Calculated properties

With HSE06, we obtain for an yttrium substitutional on hafnium (Y_Hf) in hafnium dioxide in Pca2_1 (charge 0, spin 1/2, about C1 symmetry, nucleus: Hf with 7 O at 2.09 to 2.21 Å, 2.13 Å from the atom with the most spin) (remark: a lower, rearranged state exists; the defect's images may have set the spin's place; the electron may be partly the host's own; the isotropic part lacks core polarization) a smallest-magnitude principal value of the ¹⁷⁷Hf hyperfine tensor of -15.7 MHz, a ¹⁷⁷Hf principal hyperfine coupling constant (middle by magnitude) of -16.0 MHz and a largest-magnitude principal value of the ¹⁷⁷Hf hyperfine tensor of -17.5 MHz.